Simulation summary

formula; symmetry; system; theory; remark; result; experimental value
rhombohedral Er1 Rb1 Te2; R-3m; on the lattice of KErTe2; PBEsol+SOC; -; "largest spin moment on one atom 2.476 μB; largest orbital moment on one atom, in size 3.892 μB"; -
hexagonal B2 In1 S1 Sc4; P-6m2; -; PBEsol; -; volume 17.6 Å³/atom; -
trigonal Te1 Zr2; P-3m1; -; r²SCAN; -; lowest optical phonon at the zone centre (negative if imaginary) 134.0 cm⁻¹; -
rhombohedral Mo1 S4 Ti1; R3m; -2.4% uniaxial strain along [1-100], other dimensions held; r²SCAN+D3(BJ); -; "density of states within about 0.2 eV of the Fermi level 0.229 states/eV per atom; energy relative to the unstrained cell 6.637 meV/atom; uniaxial stress, positive in tension -4.988 GPa"; -
rhombohedral Cl6 Cs1 In1 Na2; R3; -; r²SCAN; without LO-TO splitting; highest zone-center phonon frequency 271 cm-1; -
tetragonal Ag8 Sc2 Ti1 Zr1; I4/mmm; -; HSEsol; -; "density of states within about 0.4 eV of the Fermi level 0.271 states/eV per atom; spin polarisation near the Fermi level 3.46 %; largest spin moment on one atom 1.098 μB"; -
rhombohedral ordered In₀.₅Al₀.₅N; R-3m; +3.6% biaxial strain in the (0001) plane, other dimensions held; DSH; -; calculated band gap 2.28 eV; In0.5Al0.5N (alloy, wurtzite, P63mc): optical gap = 2.56 eV (film, sputtered on sapphire, degenerate n-type 10^20-10^21 cm-3, Burstein-Moss shifted)
hexagonal Co1 Mg1 Mn3 O8; P6₃mc; -; HSE06; not the ground state; mean electron effective mass 0.90 m_e; -
trigonal Mo3 S4 Se4 Ta1; P3m1; -; r²SCAN+D3(BJ); without LO-TO splitting; highest zone-center phonon frequency 456 cm-1; -
Mg3Zn3Se5Te; P3m1; -; PBEsol; -; lowest optical phonon at the zone centre (negative if imaginary) 25.49 cm⁻¹; -
Au4Li; I4/mmm; -; HSE06; -; volume 16.6 Å³/atom; -
tetragonal Al6 Lu1 Ti1; P4/mmm; -; r²SCAN; -; phonon-limited resistivity at 300 K 11.5 μΩ cm; -